Within r²SCAN, Na4PmTb3S8 (R-3m) is found to have an electron mass (in the ab plane) of 0.53 m_e and an electron mass (along c) of 0.76 m_e.
Li2Ag2TiS4 (I-42m) was studied in r²SCAN, where its electron mass (in the ab plane) equals 1.6 m_e and its electron mass (along c) equals 12 m_e.
Within r2SCAN+U, Li6MnFe2O6 (C2/m) is found to have an electron mass (along b) of 3.6 m_e, an electron mass (along [101]) of 12 m_e and an electron mass (at 20° from c) of 17 m_e.
Within r2SCAN+rVV10, C20H19ClN2O (P1) is found to have an electron mass (along a) of 3.4 m_e.
Ag2GeF7 (C2/c) was studied in r²SCAN, where its electron mass (along c) equals 18 m_e.
Na3AgF7 (Cm) was studied in r²SCAN, where its electron mass (along b) equals 5.8 m_e, its electron mass (at 7° from the normal to the ab plane) equals 6.0 m_e and its electron mass (at 7° from a) equals 6.9 m_e.
ordered K1.5Li0.5ZnF4 (P-3m1) was studied in r²SCAN, where its electron mass (in the ab plane) equals 0.66 m_e and its electron mass (along c) equals 0.72 m_e.
Within r2SCAN+rVV10, C18H14ClN3 (P-1) is found to have an electron mass (at 13° from the normal to the ab plane) of 16 m_e and an electron mass (at 20° from [1−1−1]) of 31 m_e.